First-principles data

| Formula | Space group | Case | Functional | Remark | Result |
|---|---|---|---|---|---|
| Ta₅N₆ | P6₃/mcm, hexagonal | Os_N defect | PBEsol on r²SCAN geometries | not checked against measurements | E_sol(Os) vs. bulk Os and N₂ 5.74 eV |
| elementary step NH₃(ad) → NH₂(ad) + H(ad) on acac-modified Mo(110) (ligand density 2.3 nm⁻²) | - | 1.75 nm² cell, acac: acetylacetonate | RPBE//rev-vdW-DF2 | the layer has a lower arrangement that the search missed; the clean surface's cell may differ in width | TS energy shift, covered minus clean surface, gas-referenced 0.28 eV |